First-principles data

Compound & Space group & System & Method & Formation energy [eV per atom] \\
\hline
Nb2V2O7F5 & #8 & - & r2SCAN+rVV10 & -2.86 \\
Lu2HgF8 & #12 & - & DFT (PBEsol) & -3.27 \\
NiAl2GeO6 & R3 & - & DFT (r2SCAN) & -2.42 \\
LuUCl8 & #82 & - & r2SCAN+U & -2.02 \\
β-zirconium nitride bromide & - & - & r2SCAN+D3 & -1.93 \\
NbWC & #160 & - & DFT (r2SCAN) & -0.21 \\
Ba2HoAuO6 & Fm-3m & - & DFT (PBE) & -2.09 \\
La2Ni2O5 & #65 & - & r2SCAN+U & -2.53 \\
TlCu2NbS4 & #40 & - & r2SCAN+rVV10 & -0.73 \\
ThNi4Be5Si4 & I4/mcm & - & DFT (r2SCAN) & -0.51 \\
RbCd4As3 & #123 & - & r2SCAN+rVV10 & -0.33 \\
Zn2Fe2O5 & P63/mmc & - & r2SCAN+U & -1.57 \\
MnCuGe & #129 & - & DFT (r2SCAN) & -0.12 \\
CaTa2O6 (calcium metatantalate) & #12 & no spin & DFT (PBE) & -2.99 \\
Mg3OsH6 & #38 & - & DFT (r2SCAN) & -0.33 \\
CrB3Se6 & #176 & - & DFT (r2SCAN) & -0.31 \\
CoNiSn & #194 & - & DFT (r2SCAN) & 0.02 \\
Ga2HfTe4 & #194 & - & DFT (r2SCAN) & -0.67 \\
sulvanite Cu3NbS4 & P-43m & - & r2SCANh & -0.76 \\
Cs2PbMnF6 & #194 & - & r2SCAN+U & -2.87 \\
ordered W0.5Mo0.5Cl3 & #5 & - & r2SCAN+U & -1.18 \\
NaBaVO4 & P3m1 & - & r2SCAN+rVV10 & -2.86 \\
Ag5Cl7 & #2 & - & hybrid DFT (HSE06) & -0.48 \\
La2CuPO2 & #194 & - & DFT (PBE) & -2.35 \\
KAlTe2 & #140 & - & HSEsol & -0.92 \\
ScCr(BO3)2 & #148 & - & DFT (r2SCAN) & -2.90 \\
ordered Zr0.5Ti0.5Se & #187 & - & DFT (r2SCAN) & -1.41 \\
antiperovskite Mn3PdN & #221 & - & DFT (PBE) & -0.29 \\
RbPd2H2 & #139 & - & DFT (r2SCAN) & -0.21 \\
Cs3MnCl5 & #140 & - & r2SCAN+rVV10 & -2.16 \\
CsLiSe & P4/nmm & - & HSEsol & -1.33 \\
Ba5Mn2O7 & #2 & - & r2SCAN+U & -2.56 \\